{"compound": "cubic Cu3 Ni1 P4 Ru4", "space_group": "P-43m", "system": "on the lattice of Ru4NiPd3P4", "method": "r²SCAN", "remark": "without LO-TO splitting", "ω_max(Γ) [cm-1]": 384}
{"compound": "cubic F6 K2 Pt1", "space_group": "Fm-3m", "method": "GGA-PBEsol", "remark": "without LO-TO splitting", "ω_max(Γ) [cm-1]": 578}
{"compound": "Cd2Zn3Te5", "space_group": "I-4m2", "method": "AM05", "remark": "without LO-TO splitting", "ω_max(Γ) [cm-1]": 196}
{"compound": "rhombohedral C1 Hf2 S1", "space_group": "R-3m", "method": "GGA-PBEsol", "remark": "without LO-TO splitting", "ω_max(Γ) [cm-1]": 604}